DFT results

Q: What does r2SCAN+rVV10 give for AlN (wurtzite), Zn content 16.7% and Hf content 16.7% of cation sites ((0001) film, -3% epitaxial strain, one Al32Zn8Hf8N48 SQS supercell) (remark: not checked against measurements)?
A: The longitudinal sound velocity v_33^D is 8.03 km/s.